We ran r2SCAN on HfPtGe [Pnma] (using the WPtGe cell parameters) and found that its bulk modulus is 285 GPa.

We ran PBEsol+SOC on ScPt2Zn [P4/mmm] (remark: doubtful) and found that its mean Fermi velocity is 7.382 10⁵ m/s.

When Ti7Te [Fm-3m] (at 12 GPa) is calculated with rSCAN, the volume is 15.9 Å³ per atom.

When B4NP2As [Pm] is calculated with PET-OMAD-S (machine-learned potential), the elastic Debye temperature is 900.9 K.

We ran r2SCAN on ZrPd2Si3 [I4/mmm] and found that its density is 6.641 g/cm³, its mean distance to the nearest neighbour is 2.463 Å, its lattice constant a is 3.974 Å, its lattice constant c is 24.59 Å and its mean distance from the Pd site to its first shell of neighbours is 2.383 Å.

We ran HSE06 on Pt4Co4Ga [I4/mmm] and found that its calculated band gap is 0.00 eV.

When Ti4ZnCd [Pmmn] is calculated with MACE-MPA-0 (machine-learned potential), the lowest optical phonon at the zone centre (negative if imaginary) is 78.34 cm⁻¹.

We ran PET-OMat-S (machine-learned potential) on YScRh2Te2 [P-4m2] and found that its volume is 22.0 Å³ per atom.

When Mg4Nb2O9 [P3] is calculated with PBEsol (remark: doubtful), the mean electron effective mass is 4.70 electron masses.

We ran PBEsol on Cd2SiTe4 [I-42m] and found that its shear modulus (Hill average) is 12.09 GPa, its Young's modulus (Hill average) is 31.34 GPa, its elastic constant C11 is 41.26 GPa, its elastic constant C12 is 13.18 GPa and its elastic constant C13 is 22.39 GPa.

We ran PBEsol on Al8As7Sb [R3] and found that its transverse speed of sound in a polycrystal is 3.122 km/s and its elastic Debye temperature is 370.7 K.

When CoNi2Ga [P4/mmm] is calculated with PBEsol, the formation energy is -0.22 eV per atom.

We ran B3PW91 on InGa3P2Sb2 [Cmm2] ([100] axis strained uniaxially by +3%) and found that its calculated band gap is 0.86 eV.

We ran HSE06+D3 on C5H8S3 [C2/c] and found that its calculated band gap is 3.38 eV.

We ran r2SCAN on Mg2CdZnO4 [Cmmm] and found that its lattice constant a is 6.205 Å, its lattice constant b is 8.783 Å, its lattice constant c is 3.087 Å, its density is 5.733 g/cm³ and its mean distance to the nearest neighbour is 2.152 Å.

When GaB3N3As [P3m1] is calculated with r2SCAN, the elastic constant C33 is 615.6 GPa, the elastic constant C44 is 128.6 GPa, the Poisson's ratio (Hill average) is 0.291, the Vickers hardness (empirical estimate) is 16.06 GPa, the longitudinal speed of sound in a polycrystal is 8.546 km/s and the transverse speed of sound in a polycrystal is 4.641 km/s.

We ran rVV10 on K2LaSbTe3S [Pm] (remark: doubtful) and found that its hole mass (harmonic mean over directions) is 1.144 m_e.

We ran r2SCAN on HfTi3N2 [P4mm] ([001] axis strained uniaxially by +0.75%) and found that its volume is 13.1 Å³ per atom.

When Pd3TeSe5 [R3] (on the lattice of Pt3TeSe5) is calculated with LAK, the density of states within about 0.2 eV of the Fermi level is 0.355 states/eV per atom.

We ran r2SCAN on CrMnRh4Al2 [P4/mmm] and found that its volume is 13.5 Å³ per atom.

When AgGaO2 [Pna21] (-1% biaxial strain in the (100) plane) is calculated with PBEsol (remark: doubtful: the gap is so narrow that the bands may be inverted), the hole mass (harmonic mean over directions) is 5.482 m_e.

We ran PBEsol on Cd4Cu3 [I4/mmm] and found that its bulk modulus is 94 GPa.

We ran EAM (force field) on AlCo3 [Pm-3m] (-1.5% biaxial strain in the (001) plane) and found that its energy relative to the unstrained cell is 5.280 meV/atom and its mean in-plane stress, positive in tension is -6.191 GPa.

We ran WC on ScZn2SbO6 [R3] (remark: doubtful) and found that its hole mass (harmonic mean over directions) is 3.657 m_e.

We ran LDA on Ta4InSnC2 [P-6m2] (remark: doubtful: it includes the strain energy of another functional's geometry) and found that its formation energy is -0.45 eV per atom.

When Pt4Cu3 [I4/mmm] is calculated with EAM (force field), the elastic constant C44 is 88.85 GPa, the Poisson's ratio (Hill average) is 0.359, the longitudinal speed of sound in a polycrystal is 3.990 km/s, the transverse speed of sound in a polycrystal is 1.869 km/s and the elastic Debye temperature is 264.6 K.

When YPtPdIn [P63mc] is calculated with LDA, the density of states within about 0.2 eV of the Fermi level is 0.559 states/eV per atom.

We ran PET-MAD-S 1.6+D3(BJ) (machine-learned potential) on Ga7NP6 [I-4m2] and found that its lowest optical phonon at the zone centre (negative if imaginary) is 63.48 cm⁻¹.

When Pb7SSe5Te [R3m] (-1.5% uniaxial strain along [0001]) is calculated with r2SCAN, the energy relative to the unstrained cell is 0.997 meV/atom and the uniaxial stress, positive in tension is -0.697 GPa.

We ran HSE06 on Ta2NbW5 [Cmmm] (remark: doubtful: it includes the strain energy of another functional's geometry) and found that its formation energy is -0.08 eV per atom.

We ran r2SCAN on Rb2ZnHgF6 [Fm-3m] and found that its volume is 16.1 Å³ per atom.

When Mo2NiCo [P4/mmm] (on the lattice of Mo2RhCo) is calculated with r2SCAN+SOC, the net magnetic moment is 0.23 μB per atom.